compound & symmetry & functional & result \\
\hline
YZrSn & P4/nmm & r²SCAN & ΔE$_f$ -0.71 eV per atom \\
triclinic C$_{15}$H$_{14}$ClCuN$_3$O$_6$ & P$\bar{1}$ & r²SCAN+rVV10 & average net Bader charge per N atom -0.29 e; average net Bader charge per H atom 0.16 e; average net Bader charge per Cu atom 1.23 e; average net Bader charge per C atom 0.20 e; average net Bader charge per O atom -0.88 e; average net Bader charge per Cl atom -0.26 e \\